α-aluminium oxide (space group R-3c, #167), interstitial iron (Fe_i), lowest-energy configuration for each charge state / HSE06 hybrid DFT (remark: the supercell may bias an open shell's anisotropy; not checked against measurements) / variation in defect formation energy with Fermi level at the top of the valence band, charge state +3, isotropic volume change of -1.5%: 325 meV / variation in defect formation energy with Fermi level at the top of the valence band, charge state +3, isotropic volume change of +1.5%: -315 meV / formation enthalpy change of the defect in charge state +3 with -2% equibiaxial strain in the (001) plane, Fermi energy at the valence-band edge: 521 meV / formation enthalpy change of the defect in charge state +3 with +2% equibiaxial strain in the (001) plane, Fermi energy at the valence-band edge: 172 meV / ΔEf (q = +3, EF = E_VBM) at -1% strain under uniaxial stress along [100]: 88 meV / ΔEf (q = +3, EF = E_VBM) at +1% strain under uniaxial stress along [100]: 32 meV
zincblende gallium(III) antimonide (space group F-43m, #216), gallium-on-antimony antisite neighboring a gallium-on-antimony antisite (Ga_Sb–Ga_Sb), lowest-energy configuration for each charge state / HSE06 hybrid DFT (remark: it may have changed its form; not checked against measurements) / variation in defect formation energy with Fermi level at the top of the valence band, charge state -2, isotropic volume change of -1.5%: -70 meV / formation energy shift for q = -2 at EF = EV under -2% in-plane biaxial strain on (001), energetically preferred orientation: -478 meV / formation enthalpy change of the defect in charge state -2 with uniaxial loading along [110] to -1% strain, preferred orientation, Fermi energy at the valence-band edge: -257 meV
2H-aluminium nitride, germanium-for-aluminum substitution neighboring a germanium-for-aluminum substitution (Ge_Al–Ge_Al), lowest-energy configuration for each charge state / HSE06 hybrid DFT (remark: the pair may not be bound; not checked against measurements) / variation in defect formation energy with Fermi level at the top of the valence band, charge state +2, isotropic volume change of -1.5%: 36 meV / variation in defect formation energy with Fermi level at the top of the valence band, charge state +2, isotropic volume change of +1.5%: -33 meV / formation enthalpy change of the defect in charge state +2 with -2% equibiaxial strain in the (001) plane, Fermi energy at the valence-band edge: -316 meV / formation enthalpy change of the defect in charge state +2 with +2% equibiaxial strain in the (001) plane, Fermi energy at the valence-band edge: 347 meV / formation enthalpy change of the defect in charge state +2 with uniaxial loading along [100] to -1% strain, preferred orientation, Fermi energy at the valence-band edge: -67 meV / formation enthalpy change of the defect in charge state +2 with uniaxial loading along [100] to +1% strain, preferred orientation, Fermi energy at the valence-band edge: 64 meV
beta-gallia (space group C2/m, #12), zirconium-for-gallium substitution neighboring the oxygen self-interstitial (Zr_Ga–O_i), lowest-energy configuration for each charge state / HSE06 hybrid DFT (remark: the pair may not be bound; the supercell may bias an open shell's anisotropy; not checked against measurements) / variation in defect formation energy with Fermi level at the top of the valence band, charge state +2, isotropic volume change of -1.5%: 276 meV / variation in defect formation energy with Fermi level at the top of the valence band, charge state +2, isotropic volume change of +1.5%: -268 meV / formation enthalpy change of the defect in charge state +2 with -2% equibiaxial strain in the (001) plane, Fermi energy at the valence-band edge: 539 meV / formation enthalpy change of the defect in charge state +2 with +2% equibiaxial strain in the (001) plane, Fermi energy at the valence-band edge: -305 meV / ΔEf (q = +2, EF = E_VBM) at -1% strain under uniaxial stress along [100]: 21 meV / ΔEf (q = +2, EF = E_VBM) at +1% strain under uniaxial stress along [100]: -15 meV
alpha-quartz silicon dioxide, germanium-for-silicon substitution neighboring a nitrogen-for-oxygen substitution (Ge_Si–N_O), lowest-energy configuration for each charge state / HSE06 hybrid DFT (remark: the supercell may bias an open shell's anisotropy; not checked against measurements) / variation in defect formation energy with Fermi level at the top of the valence band, charge state +1, isotropic volume change of -1.5%: 14 meV / variation in defect formation energy with Fermi level at the top of the valence band, charge state +1, isotropic volume change of +1.5%: -9 meV / formation enthalpy change of the defect in charge state +1 with -2% equibiaxial strain in the (001) plane, Fermi energy at the valence-band edge: 11 meV / formation enthalpy change of the defect in charge state +1 with +2% equibiaxial strain in the (001) plane, Fermi energy at the valence-band edge: 6 meV / formation enthalpy change of the defect in charge state +1 with uniaxial loading along [100] to -1% strain, preferred orientation, Fermi energy at the valence-band edge: -7 meV / formation enthalpy change of the defect in charge state +1 with uniaxial loading along [100] to +1% strain, preferred orientation, Fermi energy at the valence-band edge: -6 meV
HfO2 (space group Pca21), Mg on Hf's site next to Ti on Hf's site, in its lowest form at each charge / HSE06 hybrid DFT (remark: not checked against measurements) / variation in defect formation energy with Fermi level at the top of the valence band, charge state -2, isotropic volume change of -1.5%: -30 meV / variation in defect formation energy with Fermi level at the top of the valence band, charge state -2, isotropic volume change of +1.5%: -2 meV / formation enthalpy change of the defect in charge state -2 with -2% equibiaxial strain in the (001) plane, Fermi energy at the valence-band edge: -242 meV / formation enthalpy change of the defect in charge state -2 with +2% equibiaxial strain in the (001) plane, Fermi energy at the valence-band edge: -30 meV / ΔEf (q = -2, EF = E_VBM) at -1% strain under uniaxial stress along [100]: -42 meV / ΔEf (q = -2, EF = E_VBM) at +1% strain under uniaxial stress along [100]: 16 meV
monoclinic ZrO2 (space group P21/c), N on O's site next to Si on Zr's site, in its lowest form at each charge / HSE06 hybrid DFT (remark: not checked against measurements) / variation in defect formation energy with Fermi level at the top of the valence band, charge state +3, isotropic volume change of -1.5%: -47 meV / variation in defect formation energy with Fermi level at the top of the valence band, charge state +3, isotropic volume change of +1.5%: -1 meV / formation enthalpy change of the defect in charge state +3 with -2% equibiaxial strain in the (001) plane, Fermi energy at the valence-band edge: -166 meV / formation enthalpy change of the defect in charge state +3 with +2% equibiaxial strain in the (001) plane, Fermi energy at the valence-band edge: -122 meV / ΔEf (q = +3, EF = E_VBM) at -1% strain under uniaxial stress along [100]: 1 meV / ΔEf (q = +3, EF = E_VBM) at +1% strain under uniaxial stress along [100]: -13 meV
zincblende zinc(II) selenide (space group F-43m, #216), gold-for-zinc substitution (Au_Zn), lowest-energy configuration for each charge state / HSE06 hybrid DFT (remark: not checked against measurements) / variation in defect formation energy with Fermi level at the top of the valence band, charge state +1, isotropic volume change of -1.5%: 44 meV / variation in defect formation energy with Fermi level at the top of the valence band, charge state +1, isotropic volume change of +1.5%: -43 meV / formation energy shift for q = +1 at EF = EV under -2% in-plane biaxial strain on (001), energetically preferred orientation: 7 meV / formation enthalpy change of the defect in charge state +1 with uniaxial loading along [110] to -1% strain, preferred orientation, Fermi energy at the valence-band edge: 43 meV / formation enthalpy change of the defect in charge state +1 with uniaxial loading along [110] to +1% strain, preferred orientation, Fermi energy at the valence-band edge: -29 meV
sinoite (disilicon dinitride oxide), aluminum-for-silicon substitution neighboring a nitrogen vacancy defect (Al_Si–v_N), lowest-energy configuration for each charge state / HSE06 hybrid DFT (remark: not checked against measurements) / ΔEf (q = 0) at a hydrostatic volume change ΔV/V0 = -1.5%: -10 meV / ΔEf (q = 0) at a hydrostatic volume change ΔV/V0 = +1.5%: -3 meV / formation energy at -2% (001) biaxial strain relative to the unstrained crystal, q = 0: 24 meV / formation energy at +2% (001) biaxial strain relative to the unstrained crystal, q = 0: -159 meV / strain-induced shift in formation energy for charge state q = 0, uniaxial stress along [100], ε = -1%: 24 meV / strain-induced shift in formation energy for charge state q = 0, uniaxial stress along [100], ε = +1%: -33 meV
c-boron nitride, magnesium-for-boron substitution neighboring interstitial hydrogen (Mg_B–H_i), lowest-energy configuration for each charge state / HSE06 hybrid DFT (remark: a charge isn't stable at this strain; not checked against measurements) / variation in defect formation energy with Fermi level at the top of the valence band, charge state +1, isotropic volume change of -1.5%: 465 meV / variation in defect formation energy with Fermi level at the top of the valence band, charge state +1, isotropic volume change of +1.5%: -456 meV / formation energy shift for q = +1 at EF = EV under -2% in-plane biaxial strain on (001), energetically preferred orientation: 1003 meV / formation energy shift for q = +1 at EF = EV under +2% in-plane biaxial strain on (001), energetically preferred orientation: -833 meV / formation enthalpy change of the defect in charge state +1 with uniaxial loading along [110] to -1% strain, preferred orientation, Fermi energy at the valence-band edge: 272 meV / formation enthalpy change of the defect in charge state +1 with uniaxial loading along [110] to +1% strain, preferred orientation, Fermi energy at the valence-band edge: -236 meV
wurtzite gallium(III) nitride, manganese-for-gallium substitution neighboring a zinc-for-gallium substitution (Mn_Ga–Zn_Ga), lowest-energy configuration for each charge state / HSE06 hybrid DFT (remark: not checked against measurements) / variation in defect formation energy with Fermi level at the top of the valence band, charge state -1, isotropic volume change of -1.5%: 62 meV / variation in defect formation energy with Fermi level at the top of the valence band, charge state -1, isotropic volume change of +1.5%: -64 meV / formation enthalpy change of the defect in charge state -1 with -2% equibiaxial strain in the (001) plane, Fermi energy at the valence-band edge: 72 meV / formation enthalpy change of the defect in charge state -1 with +2% equibiaxial strain in the (001) plane, Fermi energy at the valence-band edge: -322 meV / formation enthalpy change of the defect in charge state -1 with uniaxial loading along [100] to -1% strain, preferred orientation, Fermi energy at the valence-band edge: -28 meV / formation enthalpy change of the defect in charge state -1 with uniaxial loading along [100] to +1% strain, preferred orientation, Fermi energy at the valence-band edge: -78 meV
c-elemental silicon, substitutional boron neighboring substitutional sulfur (B_Si–S_Si), lowest-energy configuration for each charge state / HSE06 hybrid DFT / variation in defect formation energy with Fermi level at the top of the valence band, charge state +1, isotropic volume change of -1.5%: -111 meV / variation in defect formation energy with Fermi level at the top of the valence band, charge state +1, isotropic volume change of +1.5%: 101 meV / formation energy shift for q = +1 at EF = EV under -2% in-plane biaxial strain on (001), energetically preferred orientation: -111 meV / formation energy shift for q = +1 at EF = EV under +2% in-plane biaxial strain on (001), energetically preferred orientation: 317 meV / formation enthalpy change of the defect in charge state +1 with uniaxial loading along [110] to -1% strain, preferred orientation, Fermi energy at the valence-band edge: -8 meV / formation enthalpy change of the defect in charge state +1 with uniaxial loading along [110] to +1% strain, preferred orientation, Fermi energy at the valence-band edge: 36 meV
4H-SiC (space group P63mc), Sc on Si's site next to Si on C's site, in its lowest form at each charge / HSE06 hybrid DFT (remark: not checked against measurements) / ΔEf (q = 0) at a hydrostatic volume change ΔV/V0 = -1.5%: 501 meV / ΔEf (q = 0) at a hydrostatic volume change ΔV/V0 = +1.5%: -491 meV / formation energy at -2% (001) biaxial strain relative to the unstrained crystal, q = 0: 1705 meV / formation energy at +2% (001) biaxial strain relative to the unstrained crystal, q = 0: -1616 meV / strain-induced shift in formation energy for the lowest-energy defect orientation, uniaxial stress along [100], -1% strain, q = 0: 325 meV / strain-induced shift in formation energy for the lowest-energy defect orientation, uniaxial stress along [100], +1% strain, q = 0: -332 meV
Al (space group Fm-3m), S on Al's site / DFT (PBEsol) (remark: this method missed its lab check) / change in defect formation energy at -1.5% volumetric strain under hydrostatic deformation: 31 meV / change in defect formation energy at +1.5% volumetric strain under hydrostatic deformation: -36 meV / ΔEf at -2% biaxial strain in the (111) plane, lowest-energy defect orientation: 31 meV / ΔEf at +2% biaxial strain in the (111) plane, lowest-energy defect orientation: -103 meV / change in defect formation energy at -1% strain under uniaxial stress along [100], most favorable orientation: 6 meV / change in defect formation energy at +1% strain under uniaxial stress along [100], most favorable orientation: -6 meV
hafnium orthosilicate (space group I41/amd, #141), boron-for-silicon substitution neighboring an yttrium-for-hafnium substitution (B_Si–Y_Hf), lowest-energy configuration for each charge state / HSE06 hybrid DFT (remark: the pair may not be bound; not checked against measurements) / variation in defect formation energy with Fermi level at the top of the valence band, charge state -2, isotropic volume change of -1.5%: 64 meV / variation in defect formation energy with Fermi level at the top of the valence band, charge state -2, isotropic volume change of +1.5%: -77 meV / formation enthalpy change of the defect in charge state -2 with -2% equibiaxial strain in the (001) plane, Fermi energy at the valence-band edge: 163 meV / formation enthalpy change of the defect in charge state -2 with +2% equibiaxial strain in the (001) plane, Fermi energy at the valence-band edge: -235 meV / formation enthalpy change of the defect in charge state -2 with uniaxial loading along [100] to -1% strain, preferred orientation, Fermi energy at the valence-band edge: 41 meV / formation enthalpy change of the defect in charge state -2 with uniaxial loading along [100] to +1% strain, preferred orientation, Fermi energy at the valence-band edge: -52 meV
ordered Hf0.5Zr0.5O2 (space group Pc, #7), lanthanum-for-zirconium substitution neighboring a tantalum-for-hafnium substitution (La_Zr–Ta_Hf), ordered phase of the alloy, minimum-energy defect configuration at each q / HSE06 hybrid DFT (remark: the supercell may bias an open shell's anisotropy; not checked against measurements) / variation in defect formation energy with Fermi level at the top of the valence band, charge state -1, isotropic volume change of -1.5%: 250 meV / variation in defect formation energy with Fermi level at the top of the valence band, charge state -1, isotropic volume change of +1.5%: -236 meV / formation enthalpy change of the defect in charge state -1 with -2% equibiaxial strain in the (001) plane, Fermi energy at the valence-band edge: 423 meV / formation enthalpy change of the defect in charge state -1 with +2% equibiaxial strain in the (001) plane, Fermi energy at the valence-band edge: -392 meV / ΔEf (q = -1, EF = E_VBM) at -1% strain under uniaxial stress along [100]: 26 meV / ΔEf (q = -1, EF = E_VBM) at +1% strain under uniaxial stress along [100]: -26 meV
cubic diamond (carbon), substitutional nitrogen neighboring substitutional tin (N_C–Sn_C), lowest-energy configuration for each charge state / HSE06 hybrid DFT / variation in defect formation energy with Fermi level at the top of the valence band, charge state +1, isotropic volume change of -1.5%: 710 meV / variation in defect formation energy with Fermi level at the top of the valence band, charge state +1, isotropic volume change of +1.5%: -692 meV / formation energy shift for q = +1 at EF = EV under -2% in-plane biaxial strain on (001), energetically preferred orientation: 1815 meV / formation energy shift for q = +1 at EF = EV under +2% in-plane biaxial strain on (001), energetically preferred orientation: -1367 meV / formation enthalpy change of the defect in charge state +1 with uniaxial loading along [110] to -1% strain, preferred orientation, Fermi energy at the valence-band edge: 445 meV / formation enthalpy change of the defect in charge state +1 with uniaxial loading along [110] to +1% strain, preferred orientation, Fermi energy at the valence-band edge: -358 meV
zincblende zinc telluride, aluminum-for-zinc substitution neighboring an aluminum-for-zinc substitution (Al_Zn–Al_Zn), lowest-energy configuration for each charge state / HSE06 hybrid DFT (remark: the pair may not be bound; not checked against measurements) / variation in defect formation energy with Fermi level at the top of the valence band, charge state +2, isotropic volume change of -1.5%: 64 meV / variation in defect formation energy with Fermi level at the top of the valence band, charge state +2, isotropic volume change of +1.5%: -62 meV / formation energy shift for q = +2 at EF = EV under -2% in-plane biaxial strain on (001), energetically preferred orientation: 194 meV / formation energy shift for q = +2 at EF = EV under +2% in-plane biaxial strain on (001), energetically preferred orientation: 116 meV / formation enthalpy change of the defect in charge state +2 with uniaxial loading along [110] to -1% strain, preferred orientation, Fermi energy at the valence-band edge: 114 meV / formation enthalpy change of the defect in charge state +2 with uniaxial loading along [110] to +1% strain, preferred orientation, Fermi energy at the valence-band edge: 30 meV
magnesia (space group Fm-3m, #225), gallium-for-magnesium substitution neighboring interstitial hydrogen (Ga_Mg–H_i), lowest-energy configuration for each charge state / HSE06 hybrid DFT (remark: not checked against measurements) / variation in defect formation energy with Fermi level at the top of the valence band, charge state -2, isotropic volume change of -1.5%: 411 meV / variation in defect formation energy with Fermi level at the top of the valence band, charge state -2, isotropic volume change of +1.5%: -404 meV / formation energy shift for q = -2 at EF = EV under -2% in-plane biaxial strain on (001), energetically preferred orientation: 590 meV / formation energy shift for q = -2 at EF = EV under +2% in-plane biaxial strain on (001), energetically preferred orientation: -838 meV / formation enthalpy change of the defect in charge state -2 with uniaxial loading along [110] to -1% strain, preferred orientation, Fermi energy at the valence-band edge: 102 meV / formation enthalpy change of the defect in charge state -2 with uniaxial loading along [110] to +1% strain, preferred orientation, Fermi energy at the valence-band edge: -273 meV
rhombohedral perovskite lanthanum aluminum oxide, strontium-for-lanthanum substitution neighboring interstitial hydrogen (Sr_La–H_i), lowest-energy configuration for each charge state / HSE06 hybrid DFT (remark: rough, as the host's stress is far from linear; the supercell may bias an open shell's anisotropy; depends on the cell's size; not checked against measurements) / variation in defect formation energy with Fermi level at the top of the valence band, charge state +1, isotropic volume change of -1.5%: 81 meV / variation in defect formation energy with Fermi level at the top of the valence band, charge state +1, isotropic volume change of +1.5%: -85 meV / formation enthalpy change of the defect in charge state +1 with +2% equibiaxial strain in the (001) plane, Fermi energy at the valence-band edge: -175 meV
ZB gallium(III) arsenide, tungsten-for-gallium substitution (W_Ga), lowest-energy configuration for each charge state / HSE06 hybrid DFT / variation in defect formation energy with Fermi level at the top of the valence band, charge state +1, isotropic volume change of -1.5%: 35 meV / variation in defect formation energy with Fermi level at the top of the valence band, charge state +1, isotropic volume change of +1.5%: -32 meV / formation energy shift for q = +1 at EF = EV under -2% in-plane biaxial strain on (001), energetically preferred orientation: 125 meV / formation energy shift for q = +1 at EF = EV under +2% in-plane biaxial strain on (001), energetically preferred orientation: 82 meV / formation enthalpy change of the defect in charge state +1 with uniaxial loading along [110] to -1% strain, preferred orientation, Fermi energy at the valence-band edge: 70 meV / formation enthalpy change of the defect in charge state +1 with uniaxial loading along [110] to +1% strain, preferred orientation, Fermi energy at the valence-band edge: 20 meV
cubic yttrium(III) oxide, silicon-for-yttrium substitution neighboring a zirconium-for-yttrium substitution (Si_Y–Zr_Y), lowest-energy configuration for each charge state / HSE06 hybrid DFT (remark: the supercell may bias an open shell's anisotropy; not checked against measurements) / variation in defect formation energy with Fermi level at the top of the valence band, charge state -1, isotropic volume change of -1.5%: -8 meV / variation in defect formation energy with Fermi level at the top of the valence band, charge state -1, isotropic volume change of +1.5%: -2 meV / formation energy shift for q = -1 at EF = EV under -2% in-plane biaxial strain on (001), energetically preferred orientation: -213 meV / formation energy shift for q = -1 at EF = EV under +2% in-plane biaxial strain on (001), energetically preferred orientation: -217 meV / formation enthalpy change of the defect in charge state -1 with uniaxial loading along [110] to -1% strain, preferred orientation, Fermi energy at the valence-band edge: -104 meV / formation enthalpy change of the defect in charge state -1 with uniaxial loading along [110] to +1% strain, preferred orientation, Fermi energy at the valence-band edge: -54 meV
fluorite calcium difluoride, lanthanum-for-calcium substitution neighboring a sodium-for-calcium substitution (La_Ca–Na_Ca), lowest-energy configuration for each charge state / HSE06 hybrid DFT (remark: the supercell may bias an open shell's anisotropy; not checked against measurements) / variation in defect formation energy with Fermi level at the top of the valence band, charge state +1, isotropic volume change of -1.5%: 99 meV / variation in defect formation energy with Fermi level at the top of the valence band, charge state +1, isotropic volume change of +1.5%: -100 meV / formation energy shift for q = +1 at EF = EV under -2% in-plane biaxial strain on (001), energetically preferred orientation: 203 meV / formation energy shift for q = +1 at EF = EV under +2% in-plane biaxial strain on (001), energetically preferred orientation: -175 meV / formation enthalpy change of the defect in charge state +1 with uniaxial loading along [110] to -1% strain, preferred orientation, Fermi energy at the valence-band edge: 24 meV / formation enthalpy change of the defect in charge state +1 with uniaxial loading along [110] to +1% strain, preferred orientation, Fermi energy at the valence-band edge: -22 meV
β-Si3N4 (space group P63/m), C on N's site next to Si on N's site, in its lowest form at each charge / HSE06 hybrid DFT (remark: the pair may not be bound; not checked against measurements) / variation in defect formation energy with Fermi level at the top of the valence band, charge state -2, isotropic volume change of -1.5%: 370 meV / variation in defect formation energy with Fermi level at the top of the valence band, charge state -2, isotropic volume change of +1.5%: -379 meV / formation enthalpy change of the defect in charge state -2 with -2% equibiaxial strain in the (001) plane, Fermi energy at the valence-band edge: 572 meV / formation enthalpy change of the defect in charge state -2 with +2% equibiaxial strain in the (001) plane, Fermi energy at the valence-band edge: -657 meV / formation enthalpy change of the defect in charge state -2 with uniaxial loading along [100] to -1% strain, preferred orientation, Fermi energy at the valence-band edge: -143 meV / formation enthalpy change of the defect in charge state -2 with uniaxial loading along [100] to +1% strain, preferred orientation, Fermi energy at the valence-band edge: -256 meV